* Co substituting for Si at the Σ9 (221)[1$\bar{1}$0] symmetric tilt grain boundary of fluorite CoSi$_{2}$, 0.79 at/nm² of solute: PBEsol + Landauer transport (remark: the same calculation in r2SCAN missed its lab check on pure metals' clean boundaries; a lower, rearranged form isn't counted; what a magnetic solute adds depends strongly on the functional; the functionals differ on the solute's moment; may not be converged; its magnetic state is unsure) AR_↑ 5.58 fΩ m², spin-resolved specific resistance (spin down) 5.58 fΩ m²
* Co in fcc Ir (at the Σ3 (111)[1$\bar{1}$0] coherent twin STGB), on Ir sites, solute coverage 1.3 atoms/nm²: PBEsol + Landauer transport (remark: the same calculation in r2SCAN missed its lab check on pure metals' clean boundaries; the functionals differ widely on the added resistance; what a magnetic solute adds depends strongly on the functional; may not be converged) AR_↑ 0.333 fΩ m², spin-resolved specific resistance (spin down) 0.211 fΩ m²
* Mn_Al at the Σ7 (321)[$\bar{1}$11] STGB in CsCl-type RuAl, 1.0 at/nm² of solute: LDA + Landauer transport (remark: the same calculation in r2SCAN missed its lab check on pure metals' clean boundaries; the solute hardly binds there; the solute's site lies off the boundary plane; what a magnetic solute adds depends strongly on the functional; may not be converged) AR_↑ 2.50 fΩ m², spin-resolved specific resistance (spin down) 2.42 fΩ m²
* Mo at the Σ5 (210)[001] symmetric tilt grain boundary of Cu (fcc), on Cu sites, solute coverage 3.5 atoms/nm²: PBEsol + Landauer transport (remark: the same calculation in r2SCAN missed its lab check on pure metals' clean boundaries; what a magnetic solute adds depends strongly on the functional; the functionals differ on the solute's moment; may not be converged; its magnetic state is unsure) AR_↑ 1.54 fΩ m², spin-resolved specific resistance (spin down) 1.54 fΩ m²